When YScGaAl3N6 (C2) is calculated with DFT-PBE, the formation energy is -1.09 eV per atom.